formula, symmetry, theory, remark, E_f [eV atom⁻¹]
LaBiSc₂O₆, "I4̄2m, #121", MACE-MPA-0 (machine-learned potential), -, -3.01
AuHg3O2, Pmma, r2SCAN+rVV10, doubtful: it includes the strain energy of another functional's geometry, -0.13
ordered Si₀.₅Ge₀.₅O₂, "P2₁, #4", rSCAN, -, -2.40
TiSn₃S₇Se, "P3m1, #156", DFT (PBE), doubtful: it includes the strain energy of another functional's geometry, -0.57